Formula & Space group & Method & Formation energy [eV per atom] \\
\hline
In5Ga2P3As4 & R3m & r2SCAN & -0.38 \\